Computed values

1. Ni₂Co₁₀RhIr (Pm): DFT-PBEsol average bond length from Rh to its 12 closest atoms 2.556 Å, average bond length from Ir to its 12 closest atoms 2.553 Å
2. Pd₁₂RhCo₂ (C2/m): DFT (r2SCAN) average bond length from Rh to its 12 closest atoms 2.694 Å, average bond length from Co to its 12 closest atoms 2.686 Å